[r2SCAN+rVV10 with HSE06 band edges] cubic SrCl2 (110) deposited on orthorhombic Sr2SnS4 (010): hole barrier from SrCl2 into Sr2SnS4 = -2.63 eV, electron barrier from Sr2SnS4 into SrCl2 = 0.428 eV
[r2SCAN+rVV10 with HSE06 band edges] m-LaVO4 (001) deposited on monoclinic PbTi3O7 (001): hole barrier from LaVO4 into PbTi3O7 = -2.12 eV, electron barrier from PbTi3O7 into LaVO4 = -0.285 eV
[r2SCAN+rVV10 with HSE06 band edges] cubic AgBr (100) deposited on cubic RbI (100): hole barrier from AgBr into RbI = 0.908 eV, electron barrier from RbI into AgBr = -1.75 eV
[r2SCAN+rVV10 with HSE06 band edges] cubic Ge (110) deposited on orthorhombic Na2PtO2 (001): hole barrier from Ge into Na2PtO2 = 0.885 eV, electron barrier from Na2PtO2 into Ge = -1.63 eV
[r2SCAN+rVV10 with HSE06 band edges] cubic NaCl (110) deposited on chalcopyrite AgGaTe2 (101): hole barrier from NaCl into AgGaTe2 = -3.01 eV, electron barrier from AgGaTe2 into NaCl = 2.61 eV
[r2SCAN+rVV10 with HSE06 band edges] tetragonal BaTiO3 (100) deposited on cubic ZnGa2O4 (100): hole barrier from BaTiO3 into ZnGa2O4 = 1.86 eV, electron barrier from ZnGa2O4 into BaTiO3 = 0.728 eV
[r2SCAN+rVV10 with HSE06 band edges] hexagonal AlN (11-20) deposited on tetragonal Ba3SiO5 (110): hole barrier from AlN into Ba3SiO5 = -0.00637 eV, electron barrier from Ba3SiO5 into AlN = 0.699 eV
[r2SCAN+rVV10 with HSE06 band edges] β-Li3Sb (100) deposited on rhombohedral MgCN2 (01-12): hole barrier from Li3Sb into MgCN2 = 3.36 eV, electron barrier from MgCN2 into Li3Sb = -0.640 eV